Calculated properties

ordered In0.75Ga0.25P0.75As0.25 in Pm, -2.25% (001) biaxial strain by r²SCAN50 => theoretical smallest direct gap 3.557 eV